uncovered Ge(100)-p(2×2) with buckled surface dimers, reaction MoO2Cl* → MoO2* + Cl* (further dissociation; following MoO2Cl2 → MoO2Cl* + Cl*; the grafted Mo is bonded to three Ge of the surface), in-plane supercell area 1.28 nm² by HSE06-D3(BJ)//r2SCAN+rVV10 (remark: not checked against measurements; a lower path may exist) => activation energy 1.17 eV, reverse barrier 0.84 eV
elementary step N2H4* → NH2NH* + H* on CH2CHCH2-covered Rh(111) with 2.0 preadsorbed CH2CHCH2 per nm², slab cell with a surface area of 1.01 nm² by harmonic transition-state theory on rev-vdW-DF2 (remark: this method missed its lab check on clean surfaces' barriers) => decadic logarithm of the forward rate coefficient in s⁻¹ at 200 °C 6.5, decadic logarithm of the forward rate coefficient in s⁻¹ at 300 °C 7.4, decadic logarithm of the forward rate coefficient in s⁻¹ at 400 °C 8.1, log10 of the reverse rate constant in s⁻¹ at 300 °C, per site at unit coverages 3.6
Al–P pair (neutral atoms, isolated), lowest-lying electronic state obtained by scalar-relativistic r2SCAN => HOMO level at 0.4 Å separation -4.73 eV, HOMO level at 0.45 Å separation -5.06 eV, HOMO level at 0.5 Å separation -6.04 eV, HOMO level at 0.6 Å separation -6.72 eV, HOMO level at 0.7 Å separation -6.89 eV, HOMO level at 0.8 Å separation -6.86 eV
amorphous 1:1:4 indium-gallium-zinc oxide, O atom (bonded to 1 In and 3 Zn; 3.79 Å from the defect) at interstitial H (charge -1; as a hydroxyl; nearest metals Zn at 2.2 Å, Zn at 2.7 Å, In at 2.7 Å, Zn at 2.7 Å and Zn at 2.8 Å) by HSE06 on r2SCAN geometries (remark: such values missed their lab check; a learned potential made the glass; it may ionize in a larger cell; metals trap two of the electrons, and in HSE06 such forms are almost never as stable as charge +1; the sign means little, as η is near 1) => ¹⁷O quadrupolar coupling constant C_Q 1.83 MHz